Simulation summary

At the r2SCAN level, Ti$_6$AgSn [#187] (remark: doubtful) shows an intrinsic resistivity at 300 K of 128.3 μΩ-cm.
At the PBEsol level, CdHg$_2$Zn$_3$Se$_6$ [#156] shows a lowest optical phonon frequency at Γ (imaginary shown as negative) of 18.64 cm^-1, an orientation-averaged phonon thermal conductivity at 300 K of 1.190 W/m·K, an in-plane (⊥ c) lattice thermal conductivity at 300 K of 1.542 W/m·K and an orientation-averaged phonon thermal conductivity at 300 K for isotopically pure material of 1.216 W/m·K.